First-principles data

Task: estimate the r2SCAN meta-GGA result for LaRhP (I4₁md) (-0.8% uniaxial strain along [110]).
Answer: minimum optical phonon frequency ω_min at the Γ point (imaginary modes negative) 83.72 cm-1

Task: estimate the r2SCAN meta-GGA result for Nb₇Cu (P4/mmm) (on the lattice of Nb7Au).
Answer: minimum optical phonon frequency ω_min at the Γ point (imaginary modes negative) 81.87 cm-1

Task: estimate the GFN1-xTB (tight binding) result for AlIn₃N₄ (P4̄3m) (on the lattice of ScIn3N4).
Answer: minimum optical phonon frequency ω_min at the Γ point (imaginary modes negative) 51.63 cm-1

Task: estimate the GGA-PBEsol result for Nb₄TiCN₄ (P6̄m2).
Answer: minimum optical phonon frequency ω_min at the Γ point (imaginary modes negative) 95.54 cm-1, basal-plane resistivity due to electron-phonon scattering at 300 K 16.15 micro-ohm cm, ρc (phonon-limited, 300 K) 306.4 micro-ohm cm, λep 0.279 and average distance an electron travels between collisions at 300 K 7.190 nm